Crystal; Symmetry; System; Theory; Average outward displacement of the defect's nearest neighbors [Å]; Largest displacement of a host atom [Å]
trigonal ordered W0.25Mo0.75SSe; No. 156; V(Mo)[0] (next to 3 S and 3 Se), 36-atom cell; PBE+D3(BJ); -0.015; 0.154
orthorhombic TiSi2O6; No. 21; V(O)[0] (next to 2 Si), 36-atom cell; DFT-PBE; -0.302; 0.340
rhombohedral ordered ZnS0.5Se0.5; No. 160; V(Zn)[0] (next to 1 S and 3 Se), 28-atom cell; DFT-PBEsol; -0.182; 0.221
ScInAlN3; P3m1; neutral In vacancy, 24-atom cell; DFT-PBE; 0.097; 0.121
monoclinic ordered In0.6Ga0.4As0.6Sb0.4; No. 8; V(Sb)[0] (next to 4 In), 30-atom cell; DFT (r2SCAN); -0.333; 0.572
rhombohedral In3ScO6; No. 146; V(In)[0] (site 1 of 3), 30-atom cell; DFT-PBE; 0.250; 0.319
trigonal Ga2InScO6; No. 156; V(O)[0] (next to 4 Ga), 30-atom cell; DFT-PBEsol; 0.011; 0.354
tetragonal ordered Hf0.5Ti0.5Ga2; No. 119; Hf(Ga)[0] (next to 6 Ga, 2 Hf and 4 Ti), 24-atom cell; DFT-PBEsol; 0.023; 0.074
monoclinic ordered W0.6Mo0.4Si2; No. 12; V(Mo)[0], 30-atom cell; DFT (r2SCAN); -0.053; 0.081
monoclinic ordered GaP0.5As0.5; No. 5; V(As)[0] (site 3 of 3), 36-atom cell; DFT-PBE; -0.179; 0.193
orthorhombic ordered Ga0.25Al0.75Sb0.5As0.5; No. 38; As(Al)[0] (site 2 of 2), 32-atom cell; DFT-PBEsol; 0.104; 0.160
rhombohedral ordered SnS1.75Se0.25; No. 160; V(S)[0] (site 3 of 3), 24-atom cell; DFT-PBE; 0.067; 0.607
RbCd4As3; R-3m; neutral Cd vacancy (3-fold site), 32-atom cell; DFT-PBEsol; -0.090; 0.262
rhombohedral In2ScYN4; No. 166; Sc(Y)[0], 32-atom cell; DFT-PBE; -0.068; 0.068
cubic SnNi4Lu; No. 216; Lu(Ni)[0], 24-atom cell; DFT-PBE; 0.059; 0.127
CuAu-I-type GaAs0.5Sb0.5; -; V(Ga)[0], 32-atom cell; DFT (r2SCAN); -0.273; 0.467